Calculated properties

Task: estimate the DFT (PBEsol) result for In6P5As (P3m1).
Answer: formation energy from the elements -0.20 eV atom⁻¹